Fe2PbBaO5 in Imma, orthorhombic | DFT-r2SCAN | net magnetization: 0.00 μ_B/atom
AlIr3Ta2Li2 in R3m, rhombohedral | DFT-PBE | net magnetization: 0.00 μ_B/atom
NiZrF6 in R-3 | r²SCAN+U | net magnetization: 0.00 μ_B/atom
MoSrRa2O6 in Fm-3m, cubic | DFT-r2SCAN | net magnetization: 0.00 μ_B/atom